[HSE06, with r²SCAN's spin-orbit correction] LiHg2InS4 in #82, light: 638, lifetime: 1, gap: HSE06, bands: semilocal: calculated band gap E_g in the photovoltaic cell = 1.87 eV
[derived from the RPA on the volume (on r²SCAN's orbitals)] Th3IrO4H5 in #127: density (RPA) = 10.78 g/cc